Calculated properties

According to r2SCAN on HSE06 geometries, Ge on Al's site next to interstitial H in wurtzite AlN [P63mc] (charge +1, spin 1/2, about Cs symmetry, nucleus: Al with 4 N at 1.88 to 1.96 Å and 1 H at 1.99 Å, 1.99 Å from the atom with the most spin, mean of 2 alike) (remark: this charge is never the stable one; the isotropic part lacks core polarization) has an isotropic component of the aluminum-27 hyperfine interaction of -10.7 MHz and an axial part b of the aluminum-27 hyperfine interaction (A∥ = A_iso + 2b) of 1.05 MHz.
According to DD-PBE0 on HSE06 geometries, the N–Si complex (N_O–Si_Al) in α-alumina (charge +1, spin 1/2, about C1 symmetry, nucleus: Al with 5 O at 1.82 to 1.99 Å and 1 N at 2.16 Å, 2.16 Å from the atom with the most spin) (remark: the isotropic part lacks core polarization) has an isotropic component of the aluminum-27 hyperfine interaction of 1.43 MHz and an axial part b of the aluminum-27 hyperfine interaction (A∥ = A_iso + 2b) of 3.60 MHz.